{"compound": "FeIrO4", "space_group": "P2/c", "method": "r²SCAN+U", "theoretical band gap [eV]": 0.0}